Calculated properties

formula	space group	system	expt.	functional	remark	maximum local spin moment [μ_B]
rhodochrosite (manganese(II) carbonate)	No. 167	+2% uniaxial strain along [0001]	unstrained MnCO3 (calcite, R-3c): ordered moment 5 μB (for Mn)	mBJ	-	4.602
rubidium silver chromium iodide Rb2AgCrI6	No. 164	-	-	DFT (PBEsol)	-	2.989
potassium chromium fluoride KCr2F7	No. 65	-	-	r²SCAN+rVV10	not the ground state	2.562
C14H24N2NiO15P4	C2/c	at 1 GPa	-	LDA+U	-	1.718